Formula; Space group; Case; Theory; Remark; net spin moment [μB per atom]
CoTlF6; R-3; -; HSE; -; 0.50
CuCaF6; R-3; (0001) biaxial strain, ε = +1.6%; GGA-PBEsol; -; 0.12
GdNaSe2; R-3m; (0001) biaxial strain, ε = -0.8%; BLYP+U; -; 1.75
θ-MnN; I4/mmm; uniaxially strained by +1.5% along [110]; r²SCAN+rVV10; -; 0.00
GdCoSi3; Fmm2; -; v2-sregTM; -; 1.38
Al2Mn; P6/mmm; -; HSE; not the ground state; 1.27
VNi2AgS4; P-42m; -; r²SCAN; -; 0.25
MnEuSbF; Pmmn; 4.5 GPa; r²SCAN; -; 0.00
Pt5Mn; Cmmm; -; SOGGA; -; 0.74
Mn4S3Se; Cm; cell parameters taken from Cd4S3Se; r²SCAN+rVV10; -; 2.50
GaRhEu; P4/nmm; -; GGA-PBEsol; -; 2.35
Lu2Mn3NiGe4; C222; -; LDA; -; 0.45